Computed values

## HfO2 (Pca21), N on O's site, charge +2, spin 1/2, on the O site with 3 Hf at a mean 2.10 Å, about C1 symmetry, nucleus: O with 3 Hf at 2.05 to 2.14 Å, 2.54 Å from the atom with the most spin
DD-PBE0 on HSE06 geometries results
remark: the electron may be partly the host's own
a_iso(¹⁷O): -10.2 MHz
electron–nuclear dipolar coupling constant T for ¹⁷O (A∥ = A_iso + 2T): -6.05 MHz
¹⁷O nuclear quadrupole coupling e²Qq/h: 1.79 MHz
N↑ − N↓ in the atom's Voronoi cell: 0.035 electrons

## α-quartz SiO2 (P3221), C on O's site next to Sn on Si's site, charge -1, spin 1/2, about C1 symmetry, nucleus: O with 2 Si at 1.60 to 1.61 Å, 2.86 Å from the atom with the most spin
r2SCAN on HSE06 geometries results
remark: in a test radical the isotropic part was over 25% off the all-electron value
a_iso(¹⁷O): -7.42 MHz
electron–nuclear dipolar coupling constant T for ¹⁷O (A∥ = A_iso + 2T): -1.92 MHz